| Formula | Symmetry | Case | Functional | Remark | Result |
|---|---|---|---|---|---|
| tetragonal CrGaBr2F | P4/mmm | collinear AFM, moments changing sign from one (110) plane to the next | PBEsol | - | mean density of states in a window of roughly ±0.4 eV centred on EF 0.356 states/eV per atom; highest spin magnetic moment among all atomic sites 3.470 Bohr magnetons; ΔE vs. ferromagnetic start 183.6 meV per Cr atom |
| Ba2LaTaO6 | R-3 | +1.5% uniaxial strain along [1-100], other dimensions held | MACE-MPA-0 (machine-learned potential) | - | strain energy Es 1.898 meV/atom; uniaxial tensile stress (negative in compression) 2.650 GPa |
| SiC2N4 | Pn-3m | +3% biaxial strain in the (001) plane | r²SCAN | - | calculated band gap 4.74 eV |
| triclinic C10H9N3 | P-1 | under an applied pressure of 2 GPa | HSE06+D3 | - | calculated lowest direct bandgap 3.501 eV; orientationally averaged effective hole mass (harmonic average) 2.231 m0 |
| hexagonal Sc2PBi | P63/mmc | - | r²SCAN | - | formation energy -1.26 eV per atom |
| In3GaTe4 | - | sheet, +1.5% uniaxial strain along a shortest lattice vector | LDA | - | orientationally averaged effective hole mass (harmonic average) 2.584 m0 |
| monoclinic RuSe4 | C2/m | +1.5% equibiaxial strain in (001) | HSE06 | - | calculated band gap 0.00 eV |
| monoclinic ordered WSe1.25S0.75 | Cm | - | HSEsol | - | calculated band gap 1.45 eV |
| N2O | Pnma | at 6 GPa | HSE06+D3 | - | me* 1.60 m0 |
| orthorhombic BiNS2F6 | Cmmm | +0.75% shear, axes [100] and [010] | HSE06+D3 | - | average distance from each atom to its closest neighbor 1.840 Å; min. F–1NN distance 1.989 Å; maximum distance from F to its first-shell neighbors 2.004 Å |
| Y3Pd2In3 | P-62m | -2.4% biaxial strain in the (0001) plane | r²SCAN+D3(BJ) | doubtful | mean density of states in a window of roughly ±0.2 eV centred on EF 0.636 states/eV per atom; strain energy Es 10.38 meV/atom |
| tetragonal CaSiN2 | P4/nmm | - | HSE06 | - | threshold energy for strong absorption (10 per micrometer) 4.562 eV; optical reflectivity at a wavelength of 589 nm 14.18 %; refractive index at a wavelength of 589 nm 2.207; k (589 nm) 0.043; refractive index at a wavelength of 193 nm 2.585; k (193 nm) 0.617 |